Within HSE06, monoclinic Sn₂FeMn₃F₁₂ [C2, no. 5] is found to have a calculated bandgap energy of 3.35 eV. tetragonal Au₃V [P4/nmm, no. 129] was studied in SevenNet-l3i5 (machine-learned potential) (remark: doubtful: it relaxed to a cell whose proportions differ from the given one's by over 8%), where its lowest zone-center optical phonon frequency (negative if imaginary) equals 32.39 cm⁻¹. Within r2SCAN, a thin (100)-oriented layer of ZrYAs (ca. 8 Å thick, in the ordered crystal's own setting) is found to have a work function φ of 3.59 eV. A neutral Ag vacancy (site 3 of 3) in MgY4Ag5 [P4/mmm] (40-atom cell) was studied in r2SCAN, where its mean radial displacement of the defect's first coordination shell (positive outward) equals -0.043 Å and its maximum host-atom displacement equals 0.119 Å. Within LDA, a Sb atom occupying a Te lattice site (SbTe) (site 2 of 4) in monoclinic ZnHg₂STe₂ [Cm, no. 8] (substituted fraction x = 1/12) (remark: doubtful: it includes the strain energy of another functional's geometry) is found to have an energy of substitution of 0.77 eV. Within LDA, a (100) slab of tetragonal CdPb₄S₅ [I4/m, no. 87] (9.2 Å slab) (remark: doubtful: it includes the strain energy of another functional's geometry) is found to have a surface energy per unit area of 0.48 J/m2. Within vdW-DF3-opt1, trigonal InBaGe [P3m1, no. 156] is found to have a mean density of states in a window of roughly ±0.4 eV centred on EF of 0.473 states/eV per atom. Mg substituting for Si (site 5 of 6) in Si3C [P-1] (1 in 24) was studied in rMS-RPBEl, where its mean density of states in a window of roughly ±0.4 eV centred on EF equals 0.143 states/eV per atom. cubic InPtSr [P2₁3, no. 198] was studied in PET-OMat-S (machine-learned potential) (remark: without LO-TO splitting), where its highest optical phonon frequency at Γ equals 174 cm⁻¹. A (010) slab of orthorhombic Zn₂AgPd₈ [Immm, no. 71] (10.3 Å slab) was studied in LDA, where its mean density of states in a window of roughly ±0.2 eV centred on EF equals 1.117 states/eV per atom. Within MS1, a Ge atom occupying a Sb lattice site (GeSb) in orthorhombic AuK₂Sb [Cmcm, no. 63] (substituted fraction x = 1/8) is found to have a net spin magnetic moment per cell of 1 μB and a maximum site-projected spin moment of 0.212 μB. Within r2SCAN, a Zn atom occupying a Pt lattice site (ZnPt) in rhombohedral Al₄Pt₃Rh [R3, no. 146] (substituted fraction x = 1/12) is found to have a lattice parameter a of 6.869 Å, a cell length c of 8.416 Å, an average distance from the impurity site to the 13 nearest atoms of 2.786 Å and a relative change in volume per atom of 0.056 %.